Calculated properties

Within r²SCAN, OsIr4Cu3 in P-6m2, No. 187 is found to have a magnetization M of 0.00 μB per atom.

ordered Be3As1.5P0.5 in C2, No. 5 was studied in r²SCAN, where its crystal density equals 3.59 g/cm³ and its crystal binding energy relative to isolated atoms equals 3.69 eV/atom.

Within r²SCAN, V4CP3 in P63/mmc is found to have a shear modulus of elasticity of 148 GPa and an elastic modulus (E) of 359 GPa.

Eu2CoSi2O7 in P-421m was studied in r²SCAN+U, where its cell volume per atom equals 13.8 A^3/atom.

S3O4Br6 in C2 was studied in r²SCAN+D4, where its cell volume per atom equals 25.9 A^3/atom.

CoFeO2(OH)2 in P2_1/c, No. 14 was studied in r²SCAN+rVV10, where its ΔH_f equals -1.36 eV/atom.

Na5TlS4 in Pmn2_1, No. 31 was studied in HSE, where its computed lowest direct bandgap equals 2.60 eV.

Within r²SCAN+rVV10, Zn2(Se2)2·11H2O in P21 is found to have a ΔH_f of -0.95 eV/atom.

Within GGA-PBE, Li2(HF2)F in P-6m2, No. 187 is found to have a crystal density of 2.32 g/cm³, an energy relative to the most stable decomposition products of 24 meV atom⁻¹ and a crystal binding energy relative to isolated atoms of 4.00 eV/atom.

Within GGA-PBE, CeMg2ZnIn3 in Fmm2 is found to have a magnetization M of 0.00 μB per atom.

Within r²SCAN+U, LiFe2NbO6 in R3 is found to have a computed energy gap of 2.69 eV.

Within HSE, Rb2NaAsBr6 in Fm-3m, No. 225 is found to have a computed lowest direct bandgap of 3.45 eV.

ZrNiBe in Pnma, No. 62 was studied in r²SCAN, where its crystal density equals 6.50 g/cm³, its energy relative to the most stable decomposition products equals 13 meV atom⁻¹, its crystal binding energy relative to isolated atoms equals 5.10 eV/atom and its density of states at the Fermi level equals 0.65 per eV per atom.

Within r²SCAN, Ag(AsF6)F in P2_1/m, No. 11 is found to have a computed lowest direct bandgap of 1.17 eV.

LuYO3 in R3c, No. 161 was studied in r²SCAN, where its ΔH_f equals -3.82 eV/atom.

Within HSE, YPtCl7 in R3, No. 146 is found to have a computed energy gap of 2.76 eV.